Crystal; Space group; Case; Theory; Remark; DOS near EF (about ±0.4 eV) [states/eV per atom]
PbSnGeSi; P-4m2; 2:2 superlattice; PBE; doubtful: the k-mesh, or the interpolation on it, may be too coarse; 0.097
Au3Li; P63/mmc; -; PBEsol; -; 0.220